According to binary-encounter-Bethe (BEB) theory on G0W0 levels//ωB97X-D3(BJ), gaseous MnCp(OH) (name: (cyclopentadienyl)(hydroxo)manganese) (remark: not checked against measurements) has an electron-impact ionization rate coefficient (Maxwellian electrons, kT = 2 eV) of 6.3e-16 m³/s, an electron-impact ionization rate coefficient (Maxwellian electrons, kT = 3 eV) of 4.3e-15 m³/s, an electron-impact ionization rate coefficient (Maxwellian electrons, kT = 5 eV) of 2.5e-14 m³/s and an electron-impact ionization rate coefficient (Maxwellian electrons, kT = 10 eV) of 1.2e-13 m³/s.
According to ωB97M-V/C-PCM//B3LYP-D4, SiF₃-Si(SiH₃)₂GeH₃ as a SiGe cluster model, Si-Si bond oxidized by CH3CO3H(aq) (3 more waters included explicitly, 1 mol dm⁻³ etchant, oxidation proceeds stepwise) (remark: this method missed its lab check; the change with temperature is unreliable) has a log10 of the Eyring rate per bond in s⁻¹ (80 °C, 1 mol/L of etchant) of 3.3.
At the r2SCAN on HSE06 geometries level, the complex formed by antisite carbon on the silicon sublattice and aluminum replacing silicon (CSi–AlSi) in 4H-silicon carbide (4H polytype, charge 0, spin 1/2, on the quasi-cubic site of Si and the quasi-cubic site of Si, about C1 symmetry, nucleus: C with 1 C at 1.68 Å and 3 Si at 1.93 to 1.94 Å, 2.6 Å from the atom with the most spin) (remark: in a test radical the isotropic part was over 25% off the all-electron value) shows an isotropic ¹³C hyperfine coupling a of 25.6 MHz and an axial ¹³C hyperfine coupling b (A∥ = a + 2b) of 5.81 MHz.
According to r2SCAN+rVV10, the etch step (*O)2SiF2 + Cl2(g) → (*O)SiClF2 + *OCl (Cl2 breaking the Si-O back bond) on α-quartz SiO2(0001) with 9.7 F per nm² (1.44 nm² cell) has a Si-Cl distance at the transition state (a bond that the reaction forms) of 2.69 Å, a O-Cl distance at the transition state (a bond that the reaction forms) of 1.89 Å, a Cl-Cl distance at the transition state (a bond that the reaction breaks) of 2.28 Å, a Si-O distance at the transition state (a bond that the reaction breaks) of 3.01 Å and a lower bound on the transition state's imaginary frequency of 101 cm-1.
According to r2SCAN+rVV10//rev-vdW-DF2, AlH₂Cl on the θ-CuAl₂(101) surface terminated by Al and Cu (remark: the same calculation in rev-vdW-DF2 missed its lab check) has an adsorption energy (negative if bound) of -1.73 eV and a formation energy (against Al(s), HCl(g) and H2(g)) of -1.83 eV.
According to HSE06 + one-dimensional multiphonon theory, In on P's site in zinc-blende InP in F-43m (net spin 1 μB at charge -1 and 0 μB at charge -2) (remark: depends on where the coupling is taken; such values missed their lab check badly, and real capture can be far faster) has a direct multiphonon capture cross-section at 300 K (electron capture at charge -1) of 2.6e-19 cm², a direct multiphonon capture cross-section at 150 K (electron capture at charge -1) of 7.9e-20 cm², a direct multiphonon capture cross-section at 450 K (electron capture at charge -1) of 3.8e-19 cm², a direct multiphonon capture coefficient at 300 K (electron capture at charge -1) of 1.1e-11 cm³/s and an activation energy of the capture cross-section near 300 K (electron capture at charge -1) of 0.03 eV.
At the r2SCAN+rVV10//rev-vdW-DF2 level, AlCl₃ on Al₃Ta(110) with Al termination and an F precoverage of 8.6 per nm² (in-plane cell area 1.4 nm²) (remark: a rough estimate, and no saddle; the path's top lies elsewhere) shows an energy to press the molecule through the layer, relative to the gas of -0.18 eV.
At the DD-PBE0 on HSE06 geometries level, the complex formed by the hafnium vacancy and titanium replacing hafnium (VHf–TiHf) in zircon-type hafnium silicate (charge -1, spin 1/2, about C1 symmetry, nucleus: Si with 4 O at 1.58 to 1.66 Å, 3.21 Å from the atom with the most spin) (remark: this charge is never the stable one) shows a net spin on the atom (in its Voronoi cell) of -0.001 electrons.
According to r2SCAN meta-GGA, an O atom (bonded to 1 In, 1 Ga and 1 Zn; 3.25 Å from the defect) at interstitial H (charge -1; as a hydroxyl; nearest metals Ga at 2.3 Å, Ga at 2.4 Å, In at 2.5 Å, Ga at 2.6 Å and In at 2.9 Å) in amorphous oxide with a metal composition of In:Ga:Zn = 1:2:1 (remark: not checked against measurements; a learned potential made the glass; metals trap two of the electrons, and in HSE06 such forms are almost never as stable as charge +1; includes a lasting rearrangement of the glass; without the cell's charged background, about 0.2 eV higher per unit of positive charge; with the core hole its sign may differ) has an initial-state O 1s binding-energy shift (relative to its element's mean in the defect-free film) of -0.17 eV and an initial-state O 1s binding-energy shift (relative to the same atom without the defect) of -0.30 eV.
According to PW6B95-D3(BJ)//ωB97X-D3(BJ), the gas-phase ligand exchange WO2Cl2 + BBr3 → WO2BrCl + BBr2Cl (remark: not checked against measurements) has a reaction enthalpy at 298 K of -14.2 kJ/mol.
According to LAK on r2SCAN geometries, an O atom (bonded to 2 In and 2 Zn; 3.29 Å from the defect) at an O vacancy holding two H (charge +2; as one H on metal and a hydroxyl; the missing O was bonded to 1 In and 3 Zn; nearest metals Zn at 1.9 Å, Zn at 2.0 Å, In at 2.2 Å, Zn at 2.2 Å and Zn at 2.8 Å) in amorphous In-Zn oxide (In:Zn = 1:2) (remark: such values missed their lab check; a learned potential made the glass) has a quadrupole coupling C_Q of ¹⁷O of 2.90 MHz.
According to PBEsol ΔSCF on r2SCAN+rVV10 geometries, a surface In atom (bonded to 5 O, and to S of the adsorbate; 1.4 Å below the adsorbate-free surface's top heavy atom; one of 2 alike) beside the adsorbed product of the step OH* + H2S → SH* + H2O on bixbyite-phase In₂O₃(111) after hydroxylation, with 3.4 OH/nm² in bridging positions (surface coverage 0.56 nm⁻²) (remark: its lab check passed, but had no case like this; its calibration, in a metal, may not carry over; the product may have lower forms) has a core-level In 3d5/2 binding energy (from the vacuum level of the adsorbate-free surface, calibrated to one measured line) of 448.39 eV.
At the G0W0@ωB97X-D3(BJ)//ωB97X-D3(BJ) level, gaseous SiBrI (name: bromoiodosilylene) (remark: not checked against measurements) shows a binding energy of occupied level 7 (counted from the highest, with levels of like energy grouped) of 21.4 eV and a binding energy of occupied level 8 (counted from the highest, with levels of like energy grouped) of 24.5 eV.
According to r2SCAN+rVV10//rev-vdW-DF2, the step in which adsorbed PtHF₅ and adsorbed H react to give adsorbed PtF₅ and adsorbed H₂ on Pt(111) (remark: this method puts whole depositions too far uphill) has a reaction energy (each species adsorbed separately) of 0.85 eV.
At the r2SCAN with HSE06 band edges level, the cobalt interstitial (Coᵢ) in bixbyite yttrium oxide (remark: a lower state may be missing; the carriers may be the host's own; a charge may not be stable; a further charge may be stable) shows a highest stable charge of 4 e.
At the ωB97X-D3(BJ) level, the transition state of the gas-phase ligand exchange Cu(dmap)2 + AlCl3 → Cu(dmap)Cl + Al(dmap)Cl2 (doublet path; dmap: 1-dimethylamino-2-propoxide) shows a Cu-N distance (breaking bond) of 2.02 Å, a Cu-N Mayer bond order (breaking bond) of 0.81, a Al-Cl distance (breaking bond) of 2.27 Å, a Al-Cl Mayer bond order (breaking bond) of 0.62, a Cu-Cl distance (forming bond) of 2.28 Å and a Cu-Cl Mayer bond order (forming bond) of 0.66.